Simulation summary

DFT-PBEsol run on CrTeO6 [P4/mbm] finished: calculated energy band gap = 0.00 eV
vdW-DF run on IrCo4Al7 [Pmmm], under biaxial strain of +1% in the (001) plane finished: calculated energy band gap = 0.00 eV
DFT (LDA) run on sodium antimonide [Pmm2], pressurized to 4 GPa finished: calculated energy band gap = 0.00 eV; vs measured: Na3Sb (hexagonal, Na3As type, P63/mmc): band gap = 1.1 eV (n-type)
DFT (LDA) run on zinc(II) selenide [P6_3mc], in the ZnS lattice finished: calculated energy band gap = 1.81 eV; vs measured: unstrained ZnSe (wurtzite, P63mc): band gap = 2.83 eV
DFT-r2SCAN run on SnCSi2O8 [Imm2], at 5 GPa finished: calculated energy band gap = 3.47 eV
PBE+D3(BJ) run on HfSSe [P3m1], +0.75% uniaxial deformation along [1-100] finished: calculated energy band gap = 0.54 eV
DFT-PBEsol run on SnGe4SeTe4 [Cm], under biaxial strain of -1% in the (010) plane finished: calculated energy band gap = 0.24 eV
DFT-r2SCAN run on La2Fe3AuSi4 [P-4m2] (remark: not the ground state) finished: calculated energy band gap = 0.00 eV
DFT-PBEsol run on Ti2W3 [Fmmm] finished: calculated energy band gap = 0.00 eV
DFT-r2SCAN run on Sr2NbPbO6 [P4/mmm] finished: calculated energy band gap = 0.00 eV
DFT-PBE run on Cr2F3Cl3, freestanding sheet finished: calculated energy band gap = 1.76 eV
DFT-HSE06 run on Li2TaNbO6 [R-3] finished: calculated energy band gap = 4.12 eV